First-principles data

1. AsNb8P7 [Amm2, No. 38], selenium atom occupying a phosphorus lattice site (site 4 of 5), 1 in every 14 substituted: r²SCAN energy of substitution 0.5 eV
2. CaRh6As4 [P-6m2], Zn substituting for As (9-fold site), 1 in 12: r²SCAN energy of substitution 0.8 eV
3. Zr3S3Se2Te [P3m1], Ta substituting for Zr (next to 6 S), 1 in 12: HSE06+D3(BJ) energy of substitution 2.6 eV
4. AlGa3Sb4 [Amm2, No. 38], tin atom occupying an antimony lattice site (next to 4 Ga), 1 in every 16 substituted: SevenNet-0 (machine-learned potential) energy of substitution 0.4 eV